Q: What does mBEEF give for CdHg₂ZnTe₄ in Pmm2?
A: The formation energy per atom is -0.4 eV/atom.

Q: What does optB88-vdW give for AuCu₂Zn in I4/mmm?
A: The formation energy per atom is -0.1 eV/atom.

Task: estimate the DFT-PBEsol result for Pb₅SSe₄ in I4/mmm.
Answer: formation energy per atom -0.5 eV/atom

Q: What does MS-B86bl give for Ti₂WPt in Fm3̄m?
A: The formation energy per atom is -0.6 eV/atom.